[DFT-PBE] Ge3N4 (No. 220): calculated bandgap energy = 1.5 eV
[DFT-PBE] zinc-blende BP: calculated bandgap energy = 1.3 eV [experiment: band gap = 2.0 eV (adamantine, 300 K)]
[DFT-PBE] Mg2HfGeO6 (No. 146), (0001) plane strained biaxially by +0.75%: calculated bandgap energy = 3.7 eV
[DFT-PBE] CdZnTe2 (No. 140): calculated bandgap energy = 0.0 eV
[DFT-r2SCAN] In2PI (P-6m2): calculated bandgap energy = 1.0 eV
[PW91] TiRuAs (No. 189), external pressure of 2 GPa: calculated bandgap energy = 0.0 eV
[rSCAN] Cd2Zn3Te5 (No. 160): calculated bandgap energy = 1.3 eV [experiment: Cd0.4Zn0.6Te (alloy, zincblende, F-43m): optical gap = 1.7 eV (film, direct, thermally evaporated, annealed at 400 C in Ar, UV-VIS-NIR spectroscopy)]
[HSE06@PBE] HfSnO4 (No. 115): calculated bandgap energy = 3.4 eV